Within RPBE, the Σ7 (21-30) twin boundary in WC-type WC (remark: not checked against measurements) is found to have a work of separation per unit area of 4.23 J/m^2.
Within RPBE//rev-vdW-DF2, the bond-breaking step that turns adsorbed Ni(CH2CHCH2) into adsorbed Ni(CH2CHCH) plus hydrogen adatom on Al/Ni-terminated NiAl(110) (remark: this method puts whole depositions too far uphill) is found to have a surface reaction energy ΔE, each adsorbate in its own cell of 0.95 eV.
HCOOH* → HCOO* + H* on Rh(111) precovered with 4.0 C/nm² (1.01 nm² cell) was studied in RPBE//rev-vdW-DF2 (remark: any barrier to entering the layer is left out), where its transition-state energy referenced to the vapour-phase reactant equals 0.66 eV.
the aqueous conversion of [Ca(SO4)(H2O)5] (capped trigonal prismatic, singlet, ligand bound by 2 sulfuryl O) to [Ca(SO4)(H2O)7] (square antiprismatic, singlet, ligand bound by 1 sulfuryl O) (balanced by liquid water; ligand, in any protonation state: sulfate) was studied in ωB97M-V/SMD//B3LYP-D4 with 12 explicit outer waters and a learned potential's vibrations (remark: not checked against measurements; unsure by about 10 kJ/mol), where its standard ΔG at 25 °C equals 2.0 kJ mol⁻¹.